{"formula": "(110)-oriented silicon in which every top surface atom carries one H atom", "case": "etch step (*Si)(*SiH)SiF2 + HF(g) + H2O(g) → (*SiH)SiF3 + *SiH + H2O(g) (HF breaking the Si-Si back bond, with H2O as the proton's relay; once the site has reacted with 1 HF), 1.25 nm² supercell", "xc": "r2SCAN+rVV10", "dipole moment change Δμz per cell (z pointing out of the surface, after minus before the step, any volatile product removed) [e Å]": -0.17}
{"formula": "H-terminated Si(110) (except at the reaction site)", "case": "reaction Si2H5* + H* → SiH2* + SiH4(g) (elimination from an adsorbed fragment; the group's SiH3 leaves with the other site's H, and its Si atom bonds to that site) at two bonded surface atoms (Ge-Si2H5 and Ge-H), 1.25 nm² surface cell", "xc": "r2SCAN+rVV10", "change in outward electric dipole moment per cell on forming the activated complex from the unreacted surface [e Å]": -0.18, "TS partial charge on the reacting Ge atom (Hirshfeld partitioning) [e]": 0.12, "TS partial charge on the reacting H atom (Hirshfeld partitioning) [e]": -0.08, "change in slab dipole per cell along the outward normal from before to after the step, once any volatile product has left [e Å]": 0.06}